unsupported 3-cation-layer (111) slab cleaved from ferroelectric o-ZrO₂ (Pca21), polarization along c, fluorine substituted for oxygen 2:1 on both surfaces, 4 O replaced per surface per 46 Å² cell
functional: r2SCAN+rVV10
remark: not checked against measurements; it may have no barrier to the lower form; only metastable
⟨d_M–O⟩ for μ_3-O at the positive polar surface: 2.07 Å
average Bader charge of 3-fold coordinated O on the positive polar surface: -1.26 e
⟨d_M–O⟩ for μ_4-O at the positive polar surface: 2.21 Å
average Bader charge of 4-fold coordinated O on the positive polar surface: -1.34 e

isolated slab with 5 metal-atom layers built from bulk P42/nmc Hf₀.₅Zr₀.₅O₂ in the (101) orientation, layered order with alternate Hf and Zr planes, 3.6 × 3.6 × 5.2 Å reference cell for indices, -3% biaxial lattice strain, no surface passivation
functional: r2SCAN+rVV10
remark: not checked against measurements
⟨d_M–O⟩ for μ_3-O at the positive polar surface: 2.19 Å
average Bader charge of 3-fold coordinated O on the positive polar surface: -1.34 e
⟨d_M–O⟩ for μ_4-O at the positive polar surface: 2.21 Å
average Bader charge of 4-fold coordinated O on the positive polar surface: -1.34 e

unsupported 5-cation-layer (111) slab cleaved from ferroelectric o-HfO₂ (Pca21), polar axis [001], (1×2) surface cell of 90 Å² with 3 × (OH⁻ adsorbed on the P+ surface, H⁺ on the P− surface)
functional: r2SCAN+rVV10
remark: not checked against measurements
⟨d_M–O⟩ for μ_3-O at the positive polar surface: 2.18 Å
average Bader charge of 3-fold coordinated O on the positive polar surface: -1.33 e
⟨d_M–O⟩ for μ_4-O at the positive polar surface: 2.17 Å
average Bader charge of 4-fold coordinated O on the positive polar surface: -1.33 e
mean bond length ⟨d⟩ between OH and its 2 cation neighbours on the face with positive bound charge: 2.19 Å
mean net charge from Bader analysis of OH with 2 cation neighbours on the polarisation's positive face: -0.69 e